Simulation summary

crystal, space group, theory, remark, energy relative to the Imma ordering [meV/atom]
ordered PbSe0.5Te0.5, "Fd-3m, cubic", r²SCAN+SOC, doubtful: it includes the strain energy of another functional's geometry, -13.83